DFT results

PET-OMat-S (machine-learned potential) gives Ti4O5 in I4/m ((100) biaxial strain, ε = +1%) an E_strained − E_unstrained of 2.125 meV per atom and an avg. in-plane stress (+ = tension) of 3.503 GPa.

r2SCAN0 gives C12H12N2Te2 in P-1 (at p = 1 GPa) a computed band gap Eg of 2.9 eV.

TPSS gives ZrCo2Si2 in I4/mmm (-1% [100] uniaxial strain) a computed band gap Eg of 0.0 eV.

r2SCAN meta-GGA predicts that Al3Ru4Mo in P4/mmm has an incompressibility of 244 GPa.